Calculated properties

Al4As3P in P-43m
functional: PBE+D3(BJ)
compression modulus: 76 GPa

GaAl3P2Sb2 in R3m
functional: PBE
compression modulus: 59 GPa

rhombohedral AlInS3 in R3c
functional: r2SCAN+rVV10
compression modulus: 94 GPa

rhombohedral La2ScAlO6 in R-3
functional: r²SCAN
compression modulus: 183 GPa

In3Al3SbP2As3 in P31m
functional: PET-OMat-S+D3(BJ) (machine-learned potential)
compression modulus: 63 GPa

orthorhombic CsAg2I3 in Cmcm
functional: PET-OMAD-S (machine-learned potential)
compression modulus: 10 GPa

Al2In2PAs3 in Pmm2
functional: PET-OMAD-S (machine-learned potential)
compression modulus: 63 GPa

monoclinic Ta2AsPO10 in C2
functional: MACE-MPA-0 (machine-learned potential)
compression modulus: 66 GPa

monoclinic Al2PAs in Cm
functional: PET-OMat-S (machine-learned potential)
compression modulus: 74 GPa

Co3NiCu in Imm2
functional: EAM (force field)
compression modulus: 167 GPa

cubic Si3C5 in P-43m
functional: MEAM (force field)
compression modulus: 191 GPa

tetragonal Ru2IrCo in I4/mmm
functional: SevenNet-l3i5 (machine-learned potential)
compression modulus: 290 GPa

HfTa2C3 in P-3m1
functional: MACE-MPA-0 (machine-learned potential)
compression modulus: 353 GPa

hexagonal HfTiN2 in P-6m2
functional: PBE
compression modulus: 261 GPa

triclinic In2AlGa5O12 in P1
functional: MACE-MPA-0+D3(BJ) (machine-learned potential)
compression modulus: 143 GPa

ScNbO4 in C2/c
functional: PBE
compression modulus: 146 GPa